Calculated properties

amorphous form of Ga2O3, Ga atom (bonded to 5 O; 3.02 Å from the defect) at an O vacancy holding two H (charge 0; as two H on metals; the missing O was bonded to 3 Ga; nearest metals Ga at 1.6 Å, Ga at 2.0 Å, Ga at 2.1 Å, Ga at 3.0 Å and Ga at 3.6 Å) / HSE06 on r2SCAN geometries (remark: such values missed their lab check; a learned potential made the glass) / quadrupole interaction constant C_Q of the ⁷¹Ga nucleus 21.5 MHz
amorphous multicomponent oxide with In, Ga and Zn cations in a mole ratio of 1:3:6, Ga atom (bonded to 4 O at 1.83 to 1.89 Å) (the highest in coupling of 3 such), quenched, defect-free, sample ID 5 / r2SCAN with semicore states (remark: such values missed their lab check; a learned potential made the glass) / quadrupole interaction constant C_Q of the ⁷¹Ga nucleus 15.0 MHz
amorphous multicomponent oxide with In, Ga and Zn cations in a mole ratio of 2:3:1, Ga atom (bonded to 4 O; 3.07 Å from the defect) at interstitial H (charge +1; as a hydroxyl; nearest metals Zn at 2.5 Å, In at 2.7 Å, Zn at 2.7 Å, In at 2.8 Å and Ga at 3.1 Å) / HSE06 on r2SCAN geometries (remark: such values missed their lab check; a learned potential made the glass; includes a lasting rearrangement of the glass) / quadrupole interaction constant C_Q of the ⁷¹Ga nucleus -10.2 MHz
amorphous In-Ga oxide (In:Ga = 1:5), Ga atom (bonded to 4 O; 2.84 Å from the defect) at an O vacancy with two H 4.2 and 7.2 Å away (charge +2; as one H on metal and a hydroxyl; the missing O was bonded to 3 Ga; the metals nearest to the vacant site are Ga at 1.9 Å, Ga at 2.2 Å, Ga at 2.3 Å, Ga at 3.0 Å and Ga at 3.0 Å) / r2SCAN (remark: such values missed their lab check; a learned potential made the glass) / quadrupole interaction constant C_Q of the ⁷¹Ga nucleus -15.1 MHz / asymmetry parameter η of the electric field gradient tensor 0.44
amorphous multicomponent oxide with In, Ga and Zn cations in a mole ratio of 1:4:1, Ga atom (bonded to 5 O; 3.29 Å from the defect) at interstitial H (charge -1; as H on metal; nearest metals In at 1.8 Å, In at 3.0 Å, Ga at 3.1 Å, Ga at 3.2 Å and Ga at 3.2 Å) / LAK on r2SCAN geometries (remark: such values missed their lab check; a learned potential made the glass; usually not the lowest form at this charge; includes a lasting rearrangement of the glass) / quadrupole interaction constant C_Q of the ⁷¹Ga nucleus -9.4 MHz
amorphous gallium-zinc oxide (5:1 Ga:Zn), Ga atom (bonded to 5 O; to 4 O without the defect; 2.79 Å from the defect) at an O vacancy (charge +2; the missing O was bonded to 3 Ga; nearest metals Ga at 1.5 Å, Ga at 2.0 Å, Ga at 2.8 Å, Ga at 3.0 Å and Ga at 3.4 Å) / HSE06 on r2SCAN geometries (remark: such values missed their lab check; a learned potential made the glass) / quadrupole interaction constant C_Q of the ⁷¹Ga nucleus -14.6 MHz
amorphous gallium-zinc oxide (2:1 Ga:Zn), Ga atom (bonded to 4 O; 3.87 Å from the defect) at an O vacancy holding one H (charge -1; as H on metal; the missing O was bonded to 3 Ga; nearest metals Ga at 1.7 Å, Ga at 1.8 Å, Ga at 2.2 Å, Zn at 2.9 Å and Ga at 3.1 Å) / r2SCAN (remark: such values missed their lab check; a learned potential made the glass; metals trap two of the electrons) / quadrupole interaction constant C_Q of the ⁷¹Ga nucleus 21.4 MHz / asymmetry parameter η of the electric field gradient tensor 0.60
amorphous indium-gallium oxide (1:2 In:Ga), Ga atom (bonded to 4 O; 3.75 Å from the defect) at interstitial H (charge +1; as a hydroxyl; nearest metals Ga at 2.5 Å, In at 2.6 Å, Ga at 2.7 Å, Ga at 2.8 Å and In at 3.2 Å) / LAK on r2SCAN geometries (remark: such values missed their lab check; a learned potential made the glass) / quadrupole interaction constant C_Q of the ⁷¹Ga nucleus 12.3 MHz
amorphous gallium-zinc oxide (1:2 Ga:Zn), Ga atom (bonded to 4 O at 1.81 to 1.87 Å) (the higher in coupling of 2 such), quenched, defect-free, sample ID 5 / LAK on r2SCAN geometries (remark: such values missed their lab check; a learned potential made the glass) / quadrupole interaction constant C_Q of the ⁷¹Ga nucleus 13.4 MHz
amorphous gallium-zinc oxide (1:1 Ga:Zn), Ga atom (bonded to 5 O; 3.54 Å from the defect) at interstitial H (charge +1; as a hydroxyl; nearest metals Ga at 2.4 Å, Zn at 2.4 Å, Ga at 2.7 Å, Ga at 2.7 Å and Zn at 2.9 Å) / LAK on r2SCAN geometries (remark: such values missed their lab check; a learned potential made the glass; includes a lasting rearrangement of the glass) / quadrupole interaction constant C_Q of the ⁷¹Ga nucleus 24.8 MHz
a-InGaZnO4 model prepared by cooling at 3 K/ps, Ga atom (bonded to 4 O; to 5 O without the defect; 2.75 Å from the defect) at an O vacancy with one H 3.7 Å away (charge -1; as H on metal; the missing O was bonded to 1 In, 1 Ga and 2 Zn; the metals nearest to the vacant site are Ga at 1.2 Å, Ga at 1.7 Å, Ga at 2.8 Å, Zn at 3.0 Å and In at 3.3 Å) / r2SCAN (remark: such values missed their lab check; a learned potential made the glass; it may ionize in a larger cell; metals trap two of the electrons, and in HSE06 such forms are almost never as stable as charge +1) / quadrupole interaction constant C_Q of the ⁷¹Ga nucleus 14.2 MHz / asymmetry parameter η of the electric field gradient tensor 0.33
amorphous multicomponent oxide with In, Ga and Zn cations in a mole ratio of 1:2:1, Ga atom (bonded to 4 O; 3.56 Å from the defect) at interstitial H (charge -1; as H on metal; nearest metals Ga at 1.7 Å, In at 2.1 Å, Zn at 3.5 Å, Ga at 3.6 Å and Ga at 3.8 Å) / LAK on r2SCAN geometries (remark: such values missed their lab check; a learned potential made the glass; usually not the lowest form at this charge; includes a lasting rearrangement of the glass) / quadrupole interaction constant C_Q of the ⁷¹Ga nucleus 27.4 MHz
amorphous In-Ga oxide (In:Ga = 1:1), Ga atom (neighbours O at 1.86, 1.88, 1.89, 1.97 and 1.98 Å; nearest metal Ga at 2.88 Å; 3.97 Å from the defect) at an O vacancy (charge +2; the missing O was bonded to 2 In and 1 Ga; nearest metals In at 2.1 Å, In at 2.7 Å, Ga at 3.0 Å, Ga at 3.0 Å and Ga at 3.2 Å) / LAK on r2SCAN geometries (remark: such values missed their lab check; a learned potential made the glass; includes a lasting rearrangement of the glass) / quadrupole interaction constant C_Q of the ⁷¹Ga nucleus 11.1 MHz / asymmetry parameter η of the electric field gradient tensor 0.84
amorphous indium-gallium oxide (2:1 In:Ga), Ga atom (bonded to 4 O; 3.62 Å from the defect) at an O vacancy holding one H (charge +1; as H on metal; the missing O was bonded to 4 In; nearest metals In at 2.2 Å, In at 2.2 Å, In at 2.5 Å, In at 2.6 Å and Ga at 3.6 Å) / HSE06 on r2SCAN geometries (remark: such values missed their lab check; a learned potential made the glass) / quadrupole interaction constant C_Q of the ⁷¹Ga nucleus 21.6 MHz